VTaO5 in Pnma, No. 62, Br on the O site (Br_{O}) (site 1 of 4), sublattice concentration 1/20
functional: r2SCAN+D3(BJ)
net μ_spin per cell: 1 Bohr magnetons
largest atomic spin magnetic moment: 0.624 Bohr magnetons

LiK5Sb2 in R-3m, No. 166, (10-10) surface, 5.1 Å thick
functional: DFT-HSE06
IP: 2.05 eV